Ra2P2S6 in P-1
functional: r2SCAN+rVV10
total magnetic moment per atom: 0.00 Bohr magnetons per atom